| Formula | Symmetry | Theory | ΔHf [eV atom⁻¹] |
|---|---|---|---|
| Y2SiBr | #166 | r2SCAN | -1.2 |
| PdAgSb | #216 | r2SCAN+rVV10 | -0.2 |
| C2H | #164 | r2SCAN | 0.0 |
| ThNiRhH | P-6m2 | r2SCAN | -0.5 |
| MoTeSe | #58 | HSE06+D3 | -0.5 |
| KNi2S3 | #63 | r2SCAN | -0.6 |
| CaYbN | #156 | r2SCAN+rVV10 | -1.1 |
| Li3Ge2 | #127 | PBEsol | -0.3 |
| ordered Cs0.5Rb0.5Br2Cl | #31 | r2SCAN+rVV10 | -1.2 |
| CaYTe2 | #123 | r2SCAN+rVV10 | -1.7 |
| WC-type TaAs | - | r2SCAN | -0.6 |
| Rb2Pd | Fm-3m | r2SCAN+rVV10 | 0.2 |